Ga3AlAs4 (P-4m2), Si substitutional on Ga (site 2 of 2), +1% (001) epitaxial strain, dopant fraction 1/12 by GGA-PBEsol -> length of lattice vector a 4.066 Å, c-axis length 11.11 Å, doped-site bond distance d_avg, averaged over the 4 nearest neighbours 2.404 Å, relative change in volume per atom -0.309 %
gallium phosphide (GaP) (R-3m), Ge substitutional on P, +0.75% (0001) epitaxial strain, dopant fraction 1/14 by SCAN (remark: doubtful: it includes the strain energy of another functional's geometry) -> substitution energy E_sub 1.31 eV